Simulation summary

1. B₄NP₂As in P3m1: mBEEF directional harmonic mean hole mass ⟨1/m_h*⟩⁻¹ 0.336 mₑ
2. Pd₆CoAl₂ in Fmmm, (001)-plane biaxial strain: -1%: PBEsol unit cell dimension a 3.946 Å, unit-cell edge length b 10.30 Å, cell parameter along the c axis 12.18 Å, mass density 10.08 g/cm³, average nearest-neighbor distance 2.527 Å, min. Al–1NN distance 2.521 Å
3. ZrSn₃Se₈ in P3̄m1: HSE06+D3(BJ) theoretical smallest valence-to-conduction band gap at the same k-point 0.895 eV
4. Al₃Sc₂In₂N₇ in I4/mmm, (001)-plane biaxial strain: +0.75%: HSE06 theoretical smallest valence-to-conduction band gap at the same k-point 1.899 eV
5. PbHgSSe in R-3m: AM05 (remark: doubtful: it includes the strain energy of another functional's geometry) enthalpy of formation -0.40 eV per atom
6. Ir₄CuZnGa₂ in P4/mmm: r2SCAN mean density of states in a window of roughly ±0.2 eV centred on E_F 0.552 states/eV per atom
7. ordered MgHfSb₀.₅As₀.₅ in Cmcm, (001)-plane biaxial strain: +1%: HSE06 theoretical energy band gap 0.00 eV
8. VCoNiSi3 in R3m, +2.25% uniaxial strain along [1-100], other dimensions held: PBEsol E_strained − E_unstrained 6.545 meV per atom, uniaxial stress σ (positive in tension) 7.107 GPa